Computed values

Within GGA-PBEsol, a neutral Se vacancy in PuSe (plutonium monoselenide) (Pm-3m) (32-atom supercell, Se-rich conditions) is found to have a defect formation enthalpy ΔHf of 3.9 eV.

Within HSE, Si substituting for P in B4PAs2Sb (Pmm2) (1 in 8) is found to have a substitutional energy of 1.3 eV.

A (100) slab of MoAs2 (molybdenum diarsenide) (Cmc21) (thickness t = 9.7 Å) was studied in GGA-PBEsol, where its workfunction equals 4.2 eV.

An Ag-on-Ru substitution (next to 6 Cu and 6 Ru) in Cu3Ni2Ru2 (R3m) (with 12.5% silver) was studied in r²SCAN, where its average DOS within approximately ±0.4 eV of the Fermi level equals 0.908 states/eV per atom.

A neutral Ta vacancy (site 1 of 2) in RuSe8Ta3 (Cm) (supercell size: 24 atoms, reference: pure elements) was studied in r²SCAN+rVV10, where its defect formation enthalpy ΔHf equals 5.1 eV.

An Ag-on-Pt substitution in FeNi9Pt2 (P4/mmm) (1 out of 8) was studied in PET-OMat-S (machine-learned potential), where its substitutional energy equals 1.0 eV.

Within vdW-DF-cx, Ge2MoSi4Ta2 (C2) (remark: doubtful: it includes the strain energy of another functional's geometry) is found to have a ΔEf of -0.4 eV/atom.

Within r²SCAN, a neutral In vacancy (next to 1 As and 3 N) in As2Ga3In3N4 (Cm) (supercell size: 36 atoms, reference: pure elements) is found to have a defect formation enthalpy ΔHf of 0.3 eV.

a (11-20)-oriented CuHfNS surface (R-3m) (thickness t = 5.4 Å) was studied in HSE, where its surface energy γ equals 1.2 J/m^2.

a (11-20)-oriented Bi2Hf3P2Zr surface (P3m1) (thickness t = 7.6 Å) was studied in GGA-PBEsol, where its average DOS within approximately ±0.2 eV of the Fermi level equals 0.603 states/eV per atom.

Within GGA-PBEsol, a (101)-oriented AuGeZr4 surface (P4/mcc) (thickness t = 8.4 Å) is found to have an average DOS within approximately ±0.2 eV of the Fermi level of 1.066 states/eV per atom.

Within LDA, InB4Sb5 (Cm) is found to have an average DOS within approximately ±0.4 eV of the Fermi level of 0.156 states/eV per atom.